optB88-vdW//rev-vdW-DF2 gives CH$_3$CH(CH$_3$)CH$_3$* → CH$_3$C(CH$_3$)CH$_3$* + H* on Ru(0001) (remark: not checked against measurements) an energy change of the surface reaction, each species adsorbed on its own of 0.17 eV.

r²SCAN+rVV10//rev-vdW-DF2 predicts that the reaction CH3C* + O* → CH2C* + OH* on Mo(111) (remark: not checked against measurements) has an energy change of the surface reaction, each species adsorbed on its own of 0.30 eV.